Formula  Space group  System  Functional  Remark  Result
pristine TiN (100) facet  -  Cl atom (bonded to Al, and to Ti of the surface) of intact adsorbed AlMe2Cl, adsorbed at an areal density of 0.86/nm²  r²SCAN ΔSCF on r²SCAN+rVV10 geometries  its lab check passed, but had no case like this; the hole is probably overscreened in this small cell  chlorine 2p3/2 electron binding energy below the Fermi level after calibration against a single experimental peak 200.03 eV
LaCu2  P6/mmm  r2SCAN structure  HSE06 hybrid DFT  -  ballistic conductance per unit area across the (0001) plane 0.488 ×10¹⁵ S/m²; ballistic conductance per unit area across the (10-10) plane 0.686 ×10¹⁵ S/m²; ballistic conductance per unit area across the (11-20) plane 0.710 ×10¹⁵ S/m²; ballistic conductance per unit area across the (10-11) plane 0.638 ×10¹⁵ S/m²
amorphous 2:1:1 indium-gallium-zinc oxide  -  O atom (bonded to 2 In and 1 Zn; to 3 In and 1 Zn without the defect; 2.42 Å from the defect) at an O vacancy (charge 0; the missing O was bonded to 4 In; nearest metals In at 1.9 Å, In at 2.2 Å, In at 2.6 Å, In at 2.7 Å and Zn at 3.2 Å)  LAK on r²SCAN geometries  such values missed their lab check; a learned potential made the glass  ¹⁷O quadrupole coupling C_Q (eQV_zz/h) 3.48 MHz
reaction Al(CH3CH(CH2)CH3)3Cl* + Ti(N(CH3)2)2Cl* → Ti(CH3CH(CH2)CH3)(N(CH3)2)2Cl* + Al(CH3CH(CH2)CH3)2Cl* on Al-terminated Al3Ti(110)  -  -  harmonic transition-state theory on r²SCAN+rVV10//rev-vdW-DF2  the same calculation in rev-vdW-DF2 missed its lab check on barriers; only an estimate, as no saddle converged  log10(kf/s⁻¹) at 200 °C, per site at unit coverages -5.8; log10(kf/s⁻¹) at 300 °C, per site at unit coverages -2.9; log10(kf/s⁻¹) at 400 °C, per site at unit coverages -0.9; log₁₀(k_−1/s⁻¹), reverse step, per site with θ = 1 for each reacting adsorbate, T = 300 °C -1.2
an extra Ru atom in amorphous Si4O5N2  -  charge -1, Fermi level at mid-gap, mean over cells' lowest sites  r²SCAN+rVV10 on r²SCAN geometries  not checked against measurements; a learned potential made the glass  solution energy relative to bulk Ru 3.46 eV; dissolution energy with respect to a free Ru atom -3.21 eV
SiBr3N(CH3)2* → N(CH3)2* + SiBr3* on the Si-terminated C49-TiSi2(021) surface (a < c < b)  -  -  harmonic transition-state theory on rev-vdW-DF2  this method missed its lab check on barriers; only an estimate, as no saddle converged  base-10 logarithm of the forward reaction rate constant in s⁻¹ at 200 °C -1.0; base-10 logarithm of the forward reaction rate constant in s⁻¹ at 300 °C 1.4; base-10 logarithm of the forward reaction rate constant in s⁻¹ at 400 °C 3.2; log₁₀(k_−1/s⁻¹), reverse step, per site with θ = 1 for each reacting adsorbate, T = 300 °C -6.0; common logarithm of the reaction probability per molecule striking the surface from the gas at 300 °C -10.9
cubic CdS  F-43m  B interstitial (B_i), at the chemical-potential limit giving the lowest formation energy, Δμ(B) = -0.1 eV (elemental reference)  r²SCAN with HSE06 band edges  a lower state may be missing; not checked against measurements  formation energy at the VBM for charge state +1 1.79 eV; formation energy at the VBM for charge state 0 3.84 eV; formation energy at the VBM for charge state -1 6.34 eV
H2O(ads) on bare α-phase Al2O3(0001)  -  intact molecule, surface coverage 0.73 nm^-2  ωB97M-V//r²SCAN+rVV10  -  adsorption energy E_ads (negative = exothermic) -1.37 eV
the gas-phase ion-pair formation e⁻ + SiMe2Ph → SiMePh⁺ + CH3⁻ + e⁻  -  -  ωB97M-V//ωB97X-D3(BJ)  not checked against measurements  Eth (thermochemical, 0 K) 9.95 eV
Zn adatom on free-standing graphene with a divacancy  -  -  HSE06+rVV10 on r²SCAN+rVV10 geometries  not checked against measurements; a trap on the path costs more to leave  barrier to cross the sheet from its landing position 0.48 eV
gas-phase reaction TeMeCl → TeCl + Me  -  -  a collision-limit estimate on r²SCAN-D4//PBE0-D3(BJ)  not checked against measurements; spin-orbit coupling is treated only roughly  upper limit of log10 k∞ (k∞ in s⁻¹) at 200 °C -5.2; upper limit of log10 k∞ (k∞ in s⁻¹) at 300 °C -1.4; upper limit of log10 k∞ (k∞ in s⁻¹) at 400 °C 1.4
aqueous acid attack by H3O⁺ on cluster-modeled GaP (Ga(OH)2(H2O)-PH2) with hydrolytic Ga-P bond rupture  -  reactants plus 6 explicit H2O, etchant conc. 1 M, hydrolysis route  ωB97M-V/C-PCM//B3LYP-D4  this method missed its lab check; in ωB97M-V/SMD it lies below a neighboring minimum, so is no barrier from that side; includes the metal's uptake of water; the metal may hold too few waters  Gibbs free energy of TS2 (Ga–P bond cleavage) relative to the separated reactants at 25 °C -20.9 kJ mol⁻¹
amorphous 1:1:2 indium-gallium-zinc oxide  -  Zn atom (bonded to 4 O; 2.87 Å from the defect) at an O vacancy holding one H (charge +1; as H on metal; the missing O was bonded to 1 In, 1 Ga and 2 Zn; nearest metals Zn at 1.6 Å, In at 2.0 Å, Ga at 2.5 Å, Zn at 3.1 Å and Zn at 3.3 Å)  r2SCAN meta-GGA  not checked against measurements; a learned potential made the glass; includes a lasting rearrangement of the glass; without the cell's charged background, about 0.2 eV higher per unit of positive charge; with the core hole its sign may differ  initial-state Zn 1s core-level shift (CLS) from the mean Zn binding energy in the defect-free film 0.48 eV; initial-state Zn 1s core-level binding energy shift relative to the same atom in the defect-free structure -0.09 eV
amorphous 3:1:1 indium-gallium-zinc oxide  -  O atom (bonded to 3 In and 1 Ga; 2.88 Å from the defect) at interstitial H (charge +1; as a hydroxyl; nearest metals In at 2.4 Å, In at 2.5 Å, In at 2.6 Å, Ga at 3.1 Å and In at 3.1 Å)  r2SCAN meta-GGA  not checked against measurements; a learned potential made the glass; without the cell's charged background, about 0.2 eV higher per unit of positive charge; with the core hole its sign may differ  initial-state O 1s core-level shift (CLS) from the mean O binding energy in the defect-free film 0.50 eV; initial-state O 1s core-level binding energy shift relative to the same atom in the defect-free structure 0.09 eV
GaN  -  Fe–vacancy complex (Fe_Ga–V_Ga), charge -2, spin 3, about C1 symmetry, nucleus: Ga with 4 N at 1.92 to 1.96 Å, 5.54 Å from the atom with the most spin  HSE06 hybrid DFT  the isotropic part lacks core polarization  gallium-69 hyperfine parameter along the principal axis of weakest coupling -17.0 MHz; gallium-69 hyperfine parameter along the principal axis of second-strongest coupling -17.3 MHz; gallium-69 hyperfine parameter along the principal axis of strongest coupling -17.5 MHz
clean CoSi2(111) with the surface stacking sequence Si/Co/Si  -  surface Co atom (bonded to 7 Si, and to Hf of the adsorbate; 0.6 Å below the adsorbate-free surface's top heavy atom; one of 3 alike) beside intact adsorbed Hf(NEtMe)4, adsorbed at an areal density of 0.91/nm²  PBEsol ΔSCF on r²SCAN+rVV10 geometries  its lab check passed, but had no case like this; its calibration, in a metal, may not carry over  cobalt 2p3/2 electron binding energy below the Fermi level after calibration against a single experimental peak 778.43 eV
cubic Ta  Im-3m  substitutional Mg on the Ta site at the 1/2⟨111⟩ screw dislocation, b = 1/2⟨111⟩, line direction ⟨111⟩, defect spacing of 8.5 Å along the line  RPBE on PBEsol geometries  the same calculation in r2SCAN missed its lab check  defect–dislocation binding energy, positive for attraction 0.14 eV
tetragonal Al3Ta  I4/mmm  (213) surface plane, outer planes as cut: Ta/Al/Al/Al at depths of 0.0/0.4/0.7/1.1 Å, axes: 3.8 × 3.8 × 8.6 Å  r²SCAN+rVV10//rev-vdW-DF2  not checked against measurements  γ_surf (at mid-range chemical potentials) 2.92 J/m^2
B2 AuZn  -  -  DFT (PBEsol)  not checked against measurements; the lattice has imaginary phonons at 295 K in one or more functionals  ρ₀λ product (constant mean free path approximation) 8.16 ×10⁻¹⁶ Ω m²
H–Si(100)(2×1) with one Si–H bond per dimer atom  -  band of the O-C stretch of CH3 bonded to O (mixed with the skeletal bend at Si bonded to C, two O and Si; 3 modes per cell) at the reacting site after the step Si-H* + Si(nPr)(OMe)3 → Si-Si(nPr)(OMe)2* + MeOH, lateral cell size 1.2 nm²  rev-vdW-DF2  not checked against measurements; the product may have lower forms  infrared band strength per cell for out-of-plane polarisation 39 km/mol
gaseous WF5(SMe)  -  name: pentafluoro(methanethiolato)tungsten  ωB97M-V//ωB97X-D3(BJ)  -  contribution of sulfur 3p atomic orbitals to the molecular orbital that loses an electron on vertical ionization 72 %; contribution of tungsten 5d atomic orbitals to the molecular orbital that loses an electron on vertical ionization 11 %; contribution of fluorine 2p atomic orbitals to the molecular orbital that loses an electron on vertical ionization 9 %; contribution of hydrogen 1s atomic orbitals to the molecular orbital that loses an electron on vertical ionization 5 %; root-mean-square orbital radius r_rms of the electron removed by vertical ionization 1.6 Å
gas-phase reaction GeF4(PMe3) → GeF4 + PMe3  -  -  PBE0-D3(BJ)  -  r(Ge-P), leaving ligand, reactant geometry 2.422 Å; Σ(Wiberg-Mayer bond orders) to the leaving ligand 0.60; relaxed stretching force constant of the bond being broken 100 N/m; QTAIM charge of the leaving ligand in the reactant 0.37 e; non-ZPE-corrected dissociation energy to fragments in their unrelaxed geometries 213 kJ mol⁻¹
a Si dangling bond (backed by three O) near the interface of SiO2 on Si(110)  -  4.3 Å into the amorphous SiO2 from interface 2, total charge 0, reaction: Si• + H2 → Si-H + H  HISS  one path at one site in one model; the products have a lower arrangement; the same calculation in HSE06 missed its lab check  final-state energy, EFS, with the bare neutral dangling bond and H2 in the gas phase as the energy zero 0.43 eV
gaseous ReBr3⁻  -  sextet, anion of: rhenium tribromide  ωB97X-D3(BJ)  -  distance from central Re to ligand Br 2.521 Å; narrowest Br–Re–Br angle 117 degrees; ∠(Br–Re–Br)_max 122 degrees
α-quartz O2Si  P3221  N interstitial (N_i), charge state 0, C1 symmetry  HSE06 at r²SCAN's lattice  -  N-O bond distance at the defect site 1.301 Å
1,2,4-triazole adsorbed on 4H-SiC(0001), with one OH on each top Si atom  -  intact molecule, surface coverage 1.02 nm^-2  r²SCAN+rVV10  an idealized termination  surface deformation energy 0.29 eV; energy cost of distorting the adsorbate from its free geometry to its adsorbed geometry 0.03 eV; E_int between the deformed adsorbate and surface -0.90 eV; nonlocal vdW term of the adsorption energy -0.21 eV
gas-phase DEA reaction CrF2 + e⁻ → CrF + F⁻  -  -  ωB97M-V//ωB97X-D3(BJ)  not checked against measurements  Eth (thermochemical, 0 K) 1.79 eV
Si dangling bond with two Si and one O back bonds near the interface of Si(001) with a HfO2/SiO2 stack  -  0.6 Å into the Si from interface 1, the upper (001) face of Si against SiO2, total charge 0, reaction: Si-H + NH3 → Si-NH2 + H2  r2SCAN meta-GGA  one path at one site in one model; an end point may not be fully relaxed; not checked against measurements  barrier for the forward reaction 1.40 eV; reverse barrier 1.46 eV; ΔE = E_final − E_initial -0.06 eV
bcc Mo Σ19 (116)[1-10] symmetric tilt grain boundary containing Ni  -  0.61 nm² per solute atom  r2SCAN meta-GGA  this method missed its lab check  impurity segregation energy from substitutional solution in bulk molybdenum, energetically most favourable site (negative if bound) -1.76 eV
gas-phase dissociation Si(vinyl)Cl3 → SiCl3 + C2H3  -  -  B2GP-PLYP-D3(BJ)//ωB97X-D3(BJ)  not checked against measurements  bond cleavage energy at 0 K 4.28 eV
bimolecular gas-phase exchange Nb(CH3)3Cl2 + AlH3 → NbH(CH3)3Cl + AlH2Cl  -  -  ωB97X-D3(BJ)  -  first reactant's reacting Nb–Cl bond length 2.32 Å; Mayer bond order (MBO) of the reactive Nb–Cl bond in the first reactant 1.15; Hirshfeld charge of Nb in the first reactant 0.79 e; bond distance d(Al–H) (reactant 2, reacting bond) 1.59 Å; Al-H Mayer BO (reacting bond, reactant 2) 0.95; q_Hirshfeld(Al) in reactant 2 0.49 e
InGaZnO4 (amorphous)  -  O atom (bonded to 1 Ga and 2 Zn at 1.82 to 1.98 Å), pristine structure from quench run 1  r²SCAN with semicore states  such values missed their lab check; a learned potential made the glass  ¹⁷O quadrupole coupling C_Q (eQV_zz/h) 4.78 MHz